Calculated properties

At the r2SCAN+rVV10 level, the reaction SiH2Cl* → SiH2* + Cl* (decomposition of an adsorbed fragment; the group's Cl moves to a surface Si atom that is three or more bonds from its site, and its Si atom bonds to a surface Si atom that is bonded to its site) at two neighbouring rebonded atoms at a step's foot (Si-SiH2Cl and Si-Cl) on stepped Si(001)-(2×1) (rebonded SB steps, otherwise clean) (4.73 nm² cell) (remark: a bare dimer is flat rather than buckled in some state; its electronic state is in doubt; the steps were kept buckled, though a level form with spins is lower in some methods) shows a zero-point correction to the activation barrier of -0.05 eV.
At the r2SCAN+rVV10 level, the reaction O-H* + HfCl4 → O-HfCl3* + HCl (first ligand exchange) on dried amorphous SiO2, with strained, exposed Si and 1.4 free OH per nm² (1.45 nm² cell) (remark: one patch of a glass that a learned potential made) shows a zero-point correction to the activation barrier (from the adsorbed state) of -0.14 eV, a zero-point correction to the transition-state energy (relative to the separated reactants) of -0.12 eV, a zero-point correction to the adsorption energy before reaction of 0.02 eV and a zero-point correction to the reaction energy (from the separated reactants to the separated products) of -0.12 eV.